{"formula": "SiH₃Cl* dissociating to SiH₂Cl* + H* on Co/Si-terminated CoSi(100) at 2.6 acac/nm²", "case": "1.56 nm² cell, acac: acetylacetonate", "xc": "rev-vdW-DF2", "remark": "this method missed its lab check on clean surfaces' barriers; the barrier may be too high, as the path starts above the reactants' lowest state; the clean surface's cell may differ in width", "transition-state destabilization relative to the clean surface, both energies referenced to the gas (positive = less stable) [eV]": 1.14}
{"formula": "alpha-quartz SiO2", "sg": "P3221", "case": "Ir on Si's site, charge -2, spin 1/2, about C1 symmetry, nucleus: Si with 4 O at 1.58 to 1.64 Å, 3.04 Å from the atom with the most spin", "xc": "HSE06", "remark": "the isotropic part lacks core polarization", "Si-29 contact hyperfine constant [MHz]": 3.75, "²⁹Si dipolar hyperfine coupling T (A∥ = a_iso + 2T) [MHz]": -0.86}